Calculated properties

We ran rev-vdW-DF2 on GeBiSb3Te7 [P3m1] (+1% biaxial strain in the (0001) plane) and found that its volume is 32.3 Å3/atom.
We ran DFT-PBEsol on ordered Na0.5Li0.5Ba3N [P-6m2] (+2% biaxial strain in the (0001) plane) and found that its mean density of states in a window of roughly ±0.2 eV centred on EF is 0.765 states/eV per atom, its elastic strain energy is 2.726 meV per atom and its mean in-plane stress σ∥ (positive = tensile) is 0.563 GPa.